(111)-oriented CoSi2 with a bare surface ending in the atomic planes Si, Co, Si, C atom (bonded to 3 H and C) of intact adsorbed EtCOOH, adsorbed at an areal density of 0.91/nm²
functional: r²SCAN on r²SCAN+rVV10 geometries
remark: at best metastable, as a reacted form is lower; the hole is probably overscreened in this small cell; a charge-transfer final state, so the main line may lie higher
Bader charge of C (with the core hole, counting its charge): -1.11 e
adsorbate's gain of Bader electrons with the core hole (which overstates the charge transfer): 0.41

MgCl2 surface with (10-14) orientation, reaction Mg* + 2 Cl* + CH3CN(g) → Mg vacancy + MgCl2(CH3CN)(g) at a top Mg atom (originally bonded to 5 Cl), surface unit cell of 1.56 nm²
functional: RPBE//r²SCAN+rVV10
remark: not checked against measurements
overall reaction energy per atom removed: 1.10 eV